* amorphous indium gallium zinc oxide with an atomic ratio of In:Ga:Zn = 5:1:3, In atom (with a share of the trapped electrons; neighbours O at 2.21, 2.21, 2.22, 2.22 and 2.27 Å; nearest metal In at 2.84 Å; 2.5 Å from the defect) at an O vacancy holding one H (charge -1; as H on metal; the missing O was bonded to 3 In and 1 Zn; nearest metals In at 1.9 Å, Zn at 2.3 Å, In at 2.3 Å, In at 2.5 Å and In at 3.7 Å): r2SCAN meta-GGA (remark: not checked against measurements; a learned potential made the glass; it may ionize in a larger cell; metals trap two of the electrons, and in HSE06 such forms are almost never as stable as charge +1; without the cell's charged background, about 0.2 eV higher per unit of positive charge; with the core hole its sign may differ) initial-state chemical shift of the In 1s binding energy from its mean in the defect-free film 0.09 eV, initial-state In 1s core-level binding energy shift relative to the same atom in the defect-free structure -0.17 eV
* amorphous InGaZnO4 (cooled at 270 K/ps), O atom (neighbours In at 2.03 Å (which has 5 O), In at 2.07 Å (5 O), In at 2.10 Å (6 O); 2.58 Å from the defect) at an O vacancy holding one H (charge +1; as H on metal; the missing O was bonded to 1 In and 3 Zn; nearest metals Zn at 1.9 Å, Zn at 2.3 Å, In at 2.6 Å, Zn at 2.9 Å and Ga at 3.2 Å): r2SCAN ΔSCF (remark: not checked against measurements; a learned potential made the glass; includes a lasting rearrangement of the glass; without the cell's charged background, about 0.2 eV higher per unit of positive charge) ΔEB(O 1s) with respect to the pristine-film O average -0.68 eV
* the gas-phase dissociative electron attachment e⁻ + HfS → Hf + S⁻: r2SCAN-D4//ωB97X-D3(BJ) (remark: not checked against measurements; includes a large, rough spin-orbit shift; an atom's spin-orbit lowering may be too small) thermochemical onset at 0 K 3.72 eV
* Ce-doped antipolar orthorhombic Pbca ZrO2 with 6.25% of the cation sites occupied by Ce, clamped to the polar phase's (111) plane at -2% biaxial strain, in its own lowest orientation, one quasi-random Zr30Ce2O64 cell: DFT-LDA (remark: not checked against measurements) min(apc, bpc, cpc) 4.991 Å, intermediate edge length of the pseudocubic cell 5.020 Å, largest pseudocubic lattice parameter 5.184 Å
* dissociation of TiCl(NH2) into Ti(NH2) and Cl in the gas phase: CCSD(T)//ωB97X-D3(BJ) (remark: not checked against measurements) bond dissociation energy D_0 5.17 eV
* elementary step CH3CHCH2* + * → CH3CHCH* + H* on Cu(111): rev-vdW-DF2 TS C···H distance (bond cleavage) 1.73 Å, abs(ν_imag) at the TS, rigid slab 1060 cm⁻¹, net adsorbate charge at the transition state from Bader analysis -0.28 e, ZPE difference between transition state and initial state -0.20 eV
* hydroxylated m-HfO2(-111) with terminal and bridging OH coverages of 2.3 and 2.3 nm⁻², C atom (bonded to 3 H and C; one of 3 alike) of intact adsorbed (2,4-dimethylpentadienyl)(ethylcyclopentadienyl)ruthenium, coverage 0.76 per nm²: HSE06 ΔSCF on r2SCAN+rVV10 geometries (remark: not checked against measurements) core-level C 1s binding-energy shift (relative to C bonded to 3 H and C in gaseous Ru(EtCp)(dmpd), 1.51 Å from its heavy neighbour) -0.26 eV
* the gas-phase dissociative ionization e⁻ + B2Cl4 → BCl2⁺ + BCl2 + 2 e⁻, parent molecule: diboron tetrachloride: CCSD(T)//ωB97X-D3(BJ) (remark: not checked against measurements) thermochemical onset at 0 K 11.65 eV
* Mg_Ti substitutional defect at the 180° DW on (100) in tetragonal PbTiO3, with a and b clamped to SrTiO3, charge -2, defect at (0.5, 0.5, 0.5) of the non-polar parent's cell, one defect per 65 Å² of wall, wall moving held flat: HSE06 on r2SCAN+rVV10 geometries (remark: not checked against measurements; may not be converged with the cell's length) energy barrier for moving the defect-free domain wall over the same wall area 0.402 eV
* an adlayer of tmeda on Al/Co-terminated CoAl(110), 1.6 nm² cell, tmeda: tetramethylethylenediamine: rev-vdW-DF2 work function at an adsorbate density of 0.6 nm⁻² 3.77 eV, mean Bader partial charge summed over each adsorbate, at 0.6 adsorbates per square nanometer -0.18 e, work function at an adsorbate density of 1.3 nm⁻² 3.09 eV, mean Bader partial charge summed over each adsorbate, at 1.3 adsorbates per square nanometer -0.21 e, work function at an adsorbate density of 1.9 nm⁻² 3.23 eV, mean Bader partial charge summed over each adsorbate, at 1.9 adsorbates per square nanometer -0.12 e
* clean (111)-oriented platinum surface, one impact of a neutral 6.8 eV Xe atom, incident at 30° from the normal, on a line that passes 1.34 Å from Pt at the top and 1.09 Å from Pt at the top, slab at 0 K: r2SCAN molecular dynamics (remark: not checked against measurements; one trajectory, not a mean) number of ruptured substrate bonds in the final configuration 0.00
* gaseous Y(NH2)⁺, doublet, cation of: amidoyttrium: ωB97X-D3(BJ) r(Y-N) 2.017 Å
* amorphous In-Ga-Zn oxide (In:Ga:Zn = 1:3:2), Ga atom (neighbours O at 1.82, 1.89, 1.89 and 1.91 Å; nearest metal Zn at 2.76 Å; 2.76 Å from the defect) at interstitial H (charge 0; as H on metal; nearest metals Zn at 1.7 Å, Ga at 2.8 Å, Ga at 2.8 Å, Zn at 3.0 Å and Zn at 3.1 Å): r2SCAN meta-GGA (remark: a learned potential made the glass; the structure isn't a minimum in HSE06; this method's Ga and In couplings were 30 to 70% too small in two measured radicals; the isotropic part lacks core polarization; this form is never the stable one in HSE06) ⁶⁹Ga Fermi-contact hyperfine constant -17.9 MHz, principal hyperfine parameter Aii(⁶⁹Ga), smallest by absolute value -17.5 MHz, intermediate-magnitude principal value of the ⁶⁹Ga hyperfine tensor -17.9 MHz, largest-magnitude principal component of the gallium-69 hyperfine interaction -18.3 MHz
* dissociative electron attachment to gas-phase CHFClBr yielding Br⁻ and CHFCl: ωB97M-V//ωB97X-D3(BJ) (remark: not checked against measurements) thermochemical onset at 0 K -0.53 eV
* α-aluminum oxide (R-3c), N_O-N_O associate, charge 0, C1 symmetry, local vibrational mode: the only one, shared by the defect's N and N: r2SCAN meta-GGA (remark: may lie within the host's longitudinal optical band) fraction of the mode's kinetic energy on the other of the two defect N atoms 0.47, fraction of the mode's kinetic energy on one Al atom 1.81 Å from the defect N atom 0.20, fraction of the mode's kinetic energy on one of the two N atoms of the defect 0.11, tilt of the oscillation direction away from the c-axis for the other N atom of the defect complex 65 °
* amorphous indium gallium zinc oxide with an atomic ratio of In:Ga:Zn = 3:1:1, O atom (bonded to 3 In and 1 Ga; 2.94 Å from the defect) at an O vacancy (charge 0; the missing O was bonded to 2 In and 1 Ga; nearest metals Ga at 1.6 Å, In at 1.9 Å, In at 2.6 Å, In at 3.5 Å and In at 3.7 Å): LAK on r2SCAN geometries (remark: such values missed their lab check; a learned potential made the glass; it may ionize in a larger cell) C_Q(¹⁷O) 3.70 MHz
* sinoite (disilicon dinitride oxide), V_N-O_N associate, charge -1, spin 1/2, about C1 symmetry, nucleus: Si with 1 O at 1.63 Å and 3 N at 1.71 to 1.73 Å, 5.26 Å from the atom with the most spin: DD-PBE0 on HSE06 geometries (remark: the isotropic part lacks core polarization) ²⁹Si isotropic hyperfine coupling constant -28.6 MHz, anisotropic ²⁹Si hyperfine constant b (A∥ = a + 2b) -2.04 MHz
* surface reaction SiI2N(C(CH3)(NCH3))(CH3)(ads) → Me-amd(ads) + SiI2(ads) on NiSi(111) (Ni/Si termination), Me-amd: N,N'-dimethylacetamidinate: r2SCAN+rVV10//rev-vdW-DF2 (remark: the same calculation in rev-vdW-DF2 missed its lab check; only an estimate, as no saddle converged) activation barrier relative to the adsorbed reactant 0.56 eV
* reaction Ir(acac)3* + O* → Ir(CH3C(O)CC(CH3)O)(acac)2* + OH* on Ir(111) precovered with 5.0 O per nm², 1.61 nm² cell, acac: acetylacetonate: harmonic transition-state theory on rev-vdW-DF2 (remark: this method missed its lab check on clean surfaces' barriers; the barrier may be too high, as the path starts above the reactants' lowest state; may be too fast, as any rise to the separated fragments isn't counted) log₁₀(k1/s⁻¹), forward step, per site with θ = 1 for each adsorbed reactant, T = 200 °C 5.1, log₁₀(k1/s⁻¹), forward step, per site with θ = 1 for each adsorbed reactant, T = 300 °C 6.6, log₁₀(k1/s⁻¹), forward step, per site with θ = 1 for each adsorbed reactant, T = 400 °C 7.7
* InGaZnO4 (R3m) with S on 6.25% of the O sites (3.1×10²¹ cm⁻³), crystal with Ga and Zn in separate layers, periodic array of neutral dopants, site beside 1 Ga and 3 Zn, at the undoped r2SCAN lattice, site symmetry 3m, no spin-orbit coupling: LAK on r2SCAN geometries (remark: not checked against measurements; another form is close in energy, and other methods may prefer it) host-band free-carrier count per dopant 0.00
* Ta-doped SnO2 (P42/mnm, 3.12% of Sn sites substituted, 8.6×10²⁰ cm⁻³), periodic array of neutral dopants, at the undoped r2SCAN lattice, no spin-orbit coupling: r2SCAN meta-GGA (remark: the same calculation in HSE06 missed its lab check) Moss–Burstein shift from rigid-band filling of the pure host to the same electron concentration 1.279 eV, Drude effective mass of the dopant-free host with as many conduction electrons, modelled with rigid bands 0.377 m₀, rigid-band unscreened plasma energy of the pristine host at equal electron density 1.78 eV
* silicon (100) surface in the 2×1 reconstruction with one hydrogen atom at each end of every dimer, etch step (*Si)2(*SiH)SiF + HF(g) + H2O(g) → (*Si)(*SiH)SiF2 + *SiH + H2O(g) (HF breaking the Si-Si back bond, with H2O as the proton's relay; biaxially strained by -2%), 1.14 nm² cell: HSE06-D3(BJ)//r2SCAN+rVV10 with a ωB97M-V cluster correction (remark: not checked against measurements) combined adsorption energy E_ads of both molecules in the pre-reaction complex (negative if favourable) -0.79 eV, reaction energy from separated reactants to separated products -0.77 eV, ΔE (separated reactants → adsorbed products) -1.06 eV, desorption energy E_des of the volatile product 0.30 eV
* In–P bond scission in aqueous In(OH)2(H2O)-PH2, a molecular model of InP, by H2O with the aid of NH3, 3 further explicit waters, etchant at 1 mol/L, hydrolysis: ωB97M-V/C-PCM//B3LYP-D4 (remark: this method missed its lab check; the change with temperature is unreliable; the metal has fewer neighbors than in many solids, so may react far more easily than its film; the metal may hold too few waters; ωB97M-V's barriers on metals are below measured ones) base-10 logarithm of the per-bond Eyring rate in s⁻¹ at 80 °C and an etchant concentration of 1 mol L⁻¹ -2.8
* single H trapped at an O vacancy in amorphous In–Ga–O with an In:Ga cation ratio of 1:5, 24 sampled sites that can trap electrons, Fermi level at the conduction band minimum: DD-PBE0 (remark: a learned potential made the glass; not checked against measurements) site fraction with stable q = -1 58 %, site fraction with stable q = +1 42 %
* (-111) facet of monoclinic ZrO2 hydroxylated to 4.5 bridging OH sites per nm², gain peak (mostly the antisymmetric deformation of CH3 bonded to Si) in the infrared difference spectrum (after less before, reacting groups only, field normal to the surface, 20 cm-1 line width) of the step O-H* + SiMe3(NMe2) → O-SiMe3* + HNMe2, 1.3 nm² cell: r2SCAN+rVV10 (remark: not checked against measurements; the product may have lower forms) IR intensity gain per cell, expressed as a single line of equal peak height 4.3 km/mol
* amorphous MoO3 with 4.1 OH per nm² (a model of molybdenum's native oxide), reaction butanal → C4H7O* + H* (by C-H scission), 1.46 nm² cell, gas at 10 Pa: transition-state theory on HSE06-D3(BJ)//r2SCAN+rVV10 (remark: r2SCAN+rVV10 missed its lab check on sticking probabilities; from a constrained structure, not a true saddle; its electronic state is in doubt; one patch of a glass that a learned potential made; with estimated vibrations) log10[k(250 °C)/s⁻¹] for the adsorbed precursor state reacting -9.8
* amorphous indium gallium zinc oxide with an atomic ratio of In:Ga:Zn = 1:4:1, Ga atom (bonded to 4 O at 1.79 to 1.89 Å), defect-free, quenched sample 1: r2SCAN with semicore states (remark: such values missed their lab check; a learned potential made the glass) C_Q(⁷¹Ga) 17.7 MHz
* gaseous CrOF, name: fluorooxochromium: binary-encounter-Bethe (BEB) theory on Hartree-Fock orbitals with an ωB97M-V threshold (remark: not checked against measurements; its ionization threshold is unsure; Hartree-Fock's electronic state may differ from DFT's) maximum of the total ionization cross section σ_ion(E) for electron collisions 5.23 Å², electron energy E_max at peak ionization cross section 113 eV
* α-AlF3(11-20), reaction Al* + 3 F* + 3 HCl(g) → Al vacancy + AlCl3(g) + 3 HF(g) at a top Al atom (originally bonded to 5 F), 1.39 nm² cell: RPBE//r2SCAN+rVV10 (remark: r2SCAN+rVV10 missed its lab check on which materials etch) energy change of the overall reaction per etched atom 2.85 eV
* tetragonal BTO (P4mm), Cl_i: DD-RSH-CAM (remark: the perfect host is probably unstable at 0 K; a lower state may be missing; the guest may have taken a host atom's site; this method missed its lab check) (−/+) defect level above the top of the valence band 3.04 eV, (−/+) defect level below the bottom of the conduction band 1.31 eV
* RuAl (Pm-3m), randomly placed S atoms on Al sites, 2.8 per 100 lattice sites, or 6% of the Al sites: DFT (PBEsol) calculated density 8.11 g/cc, volume change relative to the perfect crystal with the same number of lattice sites (uncertainty at least 0.5 percentage points) -0.4 %
* bare Ru(0001), ordered monolayer of the thiol C7H8S (R-SH → RS* + ½ H2, R = benzyl), 3.17 molecules per nm², 1 per cell: rev-vdW-DF2 (remark: this kind of calculation missed its lab check; such changes were mostly too negative) change in work function after coating (Δφ) -1.80 eV